Simulation summary

amorphous Ta–La–Al–O (19.4 at.% Ta, 7.7 at.% La, 5.2 at.% Al and 67.7 at.% O); r2SCAN with HSE06's shift (remark: a learned potential made the glass); computed Tauc gap 4.873 eV; refractive index at 633 nm 2.055
amorphous Si–B–P–O (27.9 at.% Si, 3.7 at.% B, 2 at.% P and 66.4 at.% O); r2SCAN with HSE06's shift (remark: a learned potential made the glass); computed Tauc gap 8.071 eV; refractive index at 633 nm 1.460
amorphous Nb–Ti–Ta–Te–O (6.1 at.% Nb, 3.8 at.% Ti, 1.9 at.% Ta, 20.2 at.% Te and 68 at.% O); r2SCAN with HSE06's shift (remark: a learned potential made the glass); computed Tauc gap 3.510 eV; refractive index at 633 nm 2.214
amorphous Si–Zr–Ge–Al–O (19 at.% Si, 7.4 at.% Zr, 4.4 at.% Ge, 3 at.% Al and 66.2 at.% O); r2SCAN with HSE06's shift (remark: a learned potential made the glass); computed Tauc gap 5.801 eV; refractive index at 633 nm 1.643
amorphous Si–Al–O (29.9 at.% Si, 4.1 at.% Al and 66 at.% O); r2SCAN with HSE06's shift (remark: a learned potential made the glass); computed Tauc gap 7.388 eV; refractive index at 633 nm 1.479
amorphous Si–Mg–O–N (38.8 at.% Si, 2.5 at.% Mg, 15.8 at.% O and 42.9 at.% N); r2SCAN with HSE06's shift (remark: a learned potential made the glass); computed Tauc gap 4.772 eV; refractive index at 633 nm 1.885
amorphous GaTeSe (atomic ratio Ga:Te:Se = 26:38:36); r2SCAN with HSE06's shift (remark: a learned potential made the glass; this method failed a lab check: Tauc gap, between like materials); computed Tauc gap 0.921 eV
amorphous Si–Ti–Na–O (28.2 at.% Si, 4.1 at.% Ti, 2.1 at.% Na and 65.6 at.% O); r2SCAN with HSE06's shift (remark: a learned potential made the glass); computed Tauc gap 5.048 eV; refractive index at 633 nm 1.532